Calculated properties

DFT-HSE06 gives Ge DB with Ge_2O backbonding near the HfO2/Ge(001) interface (d = 0.3 Å into Ge, interface 2: lower Ge(001)/HfO2) (remark: one site in one model; this method missed its lab check) an isotropic Ge-73 hyperfine coupling of the atom with the most spin (charge state 0) of -293.2 MHz. DFT-HSE06 gives interstitial H near the interface of pseudomorphic Si0.75Ge0.25 on Si(001) (1.3 Å into the Si0.75Ge0.25 from interface 1, bonded to 2 Si at charge +1, bonded to 1 Si at charge -1) (remark: one site in one model; this method missed its lab check) an isotropic Ge-73 hyperfine coupling of the atom with the most spin (charge state 0) of -37.6 MHz.